First-principles data

initially clean NbN(100) after adsorption of 2.6 H atoms per nm², 0.78 nm² surface cell
functional: r²SCAN+rVV10
remark: from a provisional projection
mean ICOHP for H-Nb pairs where the added H binds to 1 Nb: -3.75 eV
mean BO(H–Nb) by ICOBI, added H bonded to 1 Nb: 0.73